Simulation summary

Q: What does r2SCAN ΔSCF on r2SCAN+rVV10 geometries give for a surface W atom (bonded to 10 W, and to 2 F of the adsorbate; level with the adsorbate-free surface's top heavy atom) beside reacted SF6 (split into FS (on W) and 5 × F (on W)) on bare W(110) (coverage 0.88 per nm²) (remark: its lab check passed, but had no case like this; other products may be lower)?
A: The W 4f7/2 core-electron binding energy (CEBE) from E$_F$ on a scale anchored to one measured line is 31.55 eV, the binding energy offset of the tungsten 4f7/2 photoemission peak from the substrate's own peak is 0.16 eV, the ΔBE_initial(W 4f7/2) vs. substrate peak is 0.39 eV and the final-state contribution to the W 4f7/2 core-level shift relative to the substrate peak is -0.23 eV.

Q: What does r2SCAN ΔSCF give for a W atom (bonded to 13 W at 2.51 to 3.17 Å; 2.3 Å into the electrode from the electrode's outer plane) in a stack of W(110)/amorphous HfO$_2$/W(110) with an excess of 6.2 O atoms nm⁻² (remark: atoms' shifts narrowly missed their lab check; one small model of the interface; the stack has a lower, rebuilt form)?
A: The BE(W 4f7/2) from the Fermi level after calibration against a single measured line is 31.07 eV and the ΔBE (W 4f, vs. electrode-interior mean) is -0.01 eV.